Computed values

Formula, Symmetry, Case, Method, "avg. 1NN radial relaxation around the defect (+ outward, − inward) [angstrom]", Maximum host-atom displacement [angstrom]
Ga3Al5N7As, Cm, "neutral N vacancy (site 6 of 7), 32-atom cell", r2SCAN meta-GGA, -0.067, 0.099
Mo3IrPtAl3, R3, "neutral Ir-on-Pt antisite, 32-atom cell", r2SCAN meta-GGA, -0.013, 0.108